Calculations on the oxidative addition Co(CH2CHCH2)(CO)2(g) + H2O(g) → CoH(CH2CHCH2)(OH)(CO)2(g) with CCSD(T)//ωB97X-D3(BJ) (remark: the same calculation in ωB97M-V missed its lab check on activation energies; a large T1 diagnostic; its basis overbinds saddles with such heavy atoms, so the barrier is probably too low) yield a H(TS) − H(separated reactants) at 298 K on the singlet (S = 0) surface of 131.3 kJ/mol. Calculations on CH2F2 adsorbed on β-Si3N4(0001) with 6.0 NH2 and 6.0 NH per nm² (coverage 0.67 per nm², intact) with RPBE-D3//r²SCAN+rVV10 (remark: not checked against measurements) yield an E_ads (negative for stable adsorption) of -0.33 eV. With PBE0-D3(BJ), we obtain for the gas-phase reaction CuEt → CuH + C2H4 (remark: not checked against measurements) an enthalpy of activation at 298 K (one step) of 175.3 kJ/mol and a single-step entropy of the transition state relative to the reactants at 298 K and 1 bar of -11 J/(mol K). With RPBE//rev-vdW-DF2, we obtain for decomposition of adsorbed SiF2(CH3)2 to adsorbed SiF2CH3 and adsorbed CH3 on the Mo(110) surface (remark: DFT didn't follow the whole path; the reactant is unbound in this method, so this means little) a barrier height from the adsorbed reactant to the transition state of 1.11 eV. Calculations on the reaction Al(SCH3)2* + F* → AlF(SCH3)2(g) at the added Al atom (originally bonded to 5 F) on α-AlF3(01-12) with one added AlF3 unit (1.92 nm² cell) with RPBE//r²SCAN+rVV10 (remark: not checked against measurements) yield an etch product desorption energy of 1.64 eV. With PBEsol on HSE06 geometries, we obtain for a vacancy of Ge next to a vacancy of Si in zinc-blende SiGe (F-43m) (an ordered alloy, charge -1, spin 1/2, about C1 symmetry, nucleus: Ge with 3 Si at 2.41 to 2.49 Å, 3.61 Å from the atom with the most spin) (remark: the ground state is unsure; sensitive to the k-mesh; rough, as it's sensitive to the k-mesh; the isotropic part lacks core polarization) an isotropic ⁷³Ge hyperfine constant of -150 MHz and a ⁷³Ge anisotropic hf coupling A_aniso (A∥ = A_iso + 2A_aniso) of -6.03 MHz. With rev-vdW-DF2, we obtain for H2O* + F* -> HF* + OH* on Ir (211) (remark: the saddle is mainly another motion than the bond's breaking) a d_TS(O-H), breaking bond of 1.08 Å, a H-F bond length in the transition state (forming bond) of 1.33 Å, an imaginary frequency of the transition state (magnitude, rigid slab) of 108 cm-1, a net Bader charge of the adsorbate at the transition state of -0.54 e and a change in forward activation energy on including zero-point energy of -0.03 eV. With transition-state theory on r²SCAN+rVV10, we obtain for the reaction [C6H17NSi2]H* + Hf(NMe2)4 → [C6H17NSi2]Hf(NMe2)3* + HNMe2 (Hf(NMe2)4 = tetrakis(dimethylamido)hafnium) at a full inhibitor layer of hexamethyldisilazane (bound by SiMe3(NHSiMe3) → Si2C6H18N* + ½ H2; 1.9 per nm²) on clean Ru(0001) surface (1.57 nm² cell, gas at 10 Pa) (remark: not checked against measurements; other bonds change too; with estimated vibrations) a k_B T² d ln k/dT for the reaction from the adsorbed state at 250 °C of 0.16 eV, a log10 of the pre-exponential factor for the reaction from the adsorbed state in s⁻¹ at 250 °C of 8.6, a log10 k_fwd (k_fwd in s⁻¹, adsorbed reactant) at 250 °C of 7.1, a log10(k_rev/s⁻¹) at 250 °C of 4.1, an E_a,des of the gaseous product at 250 °C (Arrhenius) of 0.89 eV and a log10 A (s⁻¹) for desorption of the gaseous product at 250 °C of 18.1. With r2SCAN, we obtain for 4H-SiC (P63mc) with Al on 1.56% of the Si sites (7.6×10²⁰ cm⁻³) (periodic array of neutral dopants, site beside 4 C (hexagonal), at the undoped r2SCAN lattice, site symmetry 3m) (remark: not checked against measurements; another form is close in energy, and other methods may prefer it) a c-axis strain ε_c for an unconstrained cell of 0.126 %, a strain normal to the c axis if the cell were allowed to relax of 0.070 %, a fractional lattice constant change divided by dopant number density of 1.17 Å³ and a calculated change in E_g due only to the lattice strain from the dopants of -0.003 eV. Calculations on an O atom (neighbours Ga at 1.85 Å (which has 4 O), In at 2.06 Å (4 O), In at 2.14 Å (5 O); 2.52 Å from the defect) at an O vacancy (charge 0; the missing O was bonded to 4 In; nearest metals In at 1.8 Å, In at 2.2 Å, In at 2.3 Å, In at 2.5 Å and In at 3.7 Å) in amorphous 5:1:3 indium-gallium-zinc oxide (1 eV broadening, energy scale calibrated to ZnO's measured peak) with r²SCAN with half a core hole (remark: not checked against measurements; a learned potential made the glass) yield an absolute height of the 1st of 4 peaks in the oxygen K-edge absorption spectrum of 0.88 Mb, an O K-edge absorption cross section at the 2nd of 4 peaks of 0.76 Mb, an O K-edge XANES peak cross-section (peak 3 of 4) of 0.79 Mb and an O K-edge absorption cross section at the 4th of 4 peaks of 0.66 Mb. Calculations on gaseous TaMe3 (name: trimethyltantalum) with ωB97M-V//ωB97X-D3(BJ) (remark: a ground state's spin is unsure; spin-contaminated) yield a ground-state 2S + 1 value of 1. With HSE06, we obtain for zirconium at the hafnium position (Zr_{Hf}) in o-HfO2 (Pca2_1) (in its lowest form at each charge) (remark: the supercell may bias an open shell's anisotropy; not checked against measurements) a lowest eigenvalue of the elastic dipole tensor in charge state -1, with the Fermi level at the VBM (positive for lattice expansion) of 1.3 eV, an intermediate principal value of the elastic dipole tensor (positive = expansive) for charge state -1, Fermi level at the VBM of 5.4 eV and a largest eigenvalue of the defect force-dipole tensor at charge -1, with the Fermi level at the valence band edge (positive when the defect expands the lattice) of 7.7 eV. Calculations on the reaction Al(CH3CH(CH2)CH3)3* + TiI4* → Al(CH3CH(CH2)CH3)3I* + TiI3* on Al-terminated γ-TiAl(110) with harmonic transition-state theory on RPBE//rev-vdW-DF2 (remark: may include the slab's own magnetism; the program warned about an electronic state; close to its periodic image, so may depend on the cell's size; only an estimate, as no saddle converged) yield a log10 of the reverse reaction rate per site in s⁻¹ at unit coverages and 300 °C of 0.2. With LDA, we obtain for antipolar o-Hf0.5Zr0.5O2 (Pbca) with 3.12% Ca cation substitution compensated by 1.56% vacancies on the O sublattice (clamped to the polar phase's (001) plane at +2% biaxial strain, in its own lowest orientation, one quasi-random Zr16Hf15CaO63 cell) (remark: not checked against measurements) a min(a_pc, b_pc, c_pc) of 4.898 Å, an intermediate pseudocubic lattice parameter of 5.101 Å and a longest edge of the pseudocubic cell of 5.303 Å. With r2SCAN, we obtain for P at the coincidence interface of Rh(111) with Si-terminated 3C-SiC(111) (one solute atom per 0.75 nm², matched at 4:3 surface cells, rotated by 30°, SiC strained by 0.7% and 0.7%) (remark: this method missed its lab check; an idealized interface, with no sites tried inside the SiC; the conductor would break within itself first; includes a transfer of charge that parted faces wouldn't have) a change in ideal work of separation per segregant atom, Rice-Wang thermodynamic model, segregant on the SiC fracture surface (negative if embrittling) of -1.00 eV and a change in work of separation per unit area, solute on the SiC fracture surface of -0.21 J/m^2. With r2SCAN, we obtain for substitutional Al on the Ru site at the Σ3 (112)[1-10] symmetric tilt grain boundary of CsCl-type RuAl (substituting on the most compressed Ru site, one antisite atom per 0.87 nm²) (remark: not checked against measurements; the host has moments that may be an artifact) an energy of the segregated solute minus that of the solute on a substitutional site in bulk RuAl of 0.30 eV. With PBE0-D3(BJ)//ωB97X-D3(BJ), we obtain for the gas-phase dissociative electron attachment e⁻ + Si(allyl)Cl3 → SiCl3⁻ + allyl (remark: not checked against measurements) a thermochemical threshold at 0 K of 0.32 eV. Calculations on the reaction O-H* + HfCp2Me2 → O-Hf(C5H5)2Me* + CH4 (HfCp2Me2 = bis(cyclopentadienyl)dimethylhafnium) at a full inhibitor layer of butylphosphonic acid (bound by BuPO3H2 + OH* → PC4H10O3* + H2O; 3.4 per nm²), less one molecule per cell, on amorphous SiO2 with 4.1 OH per nm² (1.45 nm² cell) with r²SCAN+rVV10 (remark: one patch of a glass that a learned potential made; the slab has a lower form) yield an atoms-in-molecules (AIM) charge of the reacting O atom at the transition state of -1.52 e, an atoms-in-molecules (AIM) charge of the reacting H atom at the transition state of 0.48 e, an atoms-in-molecules (AIM) charge of the reacting Hf atom at the transition state of 2.27 e and an atoms-in-molecules (AIM) charge of the reacting C atom at the transition state of -0.41 e. With HSE06 ΔSCF, we obtain for an O atom (bonded to 2 Si at 1.60 Å with an angle of 156°; 2.9 Å from the defect's centre; 4.6 Å into the amorphous SiO2 from the interface) at an O dangling bond (backed by one Si) with F in place of the O (charge 0; 5.4 Å into the amorphous SiO2 from the interface) in a stack of SiO2/Si(001) (model 3) (remark: atoms' shifts narrowly missed their lab check; one small model of the interface) a change in the same atom's O 1s binding energy on introducing the defect of -0.37 eV. Calculations on an O atom (neighbours Ga at 1.84 Å (which has 4 O), Zn at 1.96 Å (4 O), In at 2.04 Å (4 O); 2.72 Å from the defect) at an O vacancy (charge +2; the missing O was bonded to 2 In and 1 Zn; nearest metals In at 2.3 Å, In at 2.6 Å, Zn at 2.8 Å, Ga at 2.9 Å and Ga at 3.4 Å) in amorphous 3:2:1 indium-gallium-zinc oxide with LAK on r²SCAN geometries (remark: such values missed their lab check; a learned potential made the glass) yield an oxygen-17 quadrupolar coupling C_Q of 3.99 MHz and an asymmetry parameter η of the electric field gradient tensor of 0.55. Calculations on gaseous GeMe3(OCH2CF3)⁺ (doublet, cation of: trimethyl(2,2,2-trifluoroethoxy)germane) with ωB97X-D3(BJ) yield a net Hirshfeld charge on the Ge atom of 0.58 e, a least positive Hirshfeld (stockholder) charge on one coordinated methyl group of 0.07 e, a Hirshfeld charge per methyl ligand (most positive value) of 0.28 e, a Hirshfeld charge on the 2,2,2-trifluoroethoxo ligand of -0.02 e, a Ge Hirshfeld spin population of 0.14 and a lowest Hirshfeld spin population among the CH3 ligands of 0.04. Calculations on an O atom (bonded to 1 In and 2 Ga at 1.83 to 2.29 Å) in low-density a-InGaZnO4 model with ρ = 4.75 g·cm⁻³ (defect-free, quenched sample 8) with LAK on r²SCAN geometries (remark: such values missed their lab check; a learned potential made the glass) yield an oxygen-17 quadrupolar coupling C_Q of -4.68 MHz. With PBE0-D3(BJ)//ωB97X-D3(BJ), we obtain for the gas-phase dissociative ionization e⁻ + AlMe3(C2H4) → AlMe3 + C2H4⁺ + 2 e⁻ (remark: not checked against measurements) a thermochemical threshold at 0 K of 10.54 eV. With r2SCAN, we obtain for C15 Al2Ca (remark: not checked against measurements) a total Fermi surface area, summed over both spins of 26.1 Å⁻², a ⟨v_F⟩ of 8.65 ×10⁵ m/s and a DOS at E_F of 0.409 states/(eV atom).